r2SCAN+U+rVV10 gives Br6CrK4 (No. 15) a nearest neighbours (Cr–Br) of 2.59 Å and a nearest neighbours (K–Br) of 3.13 Å.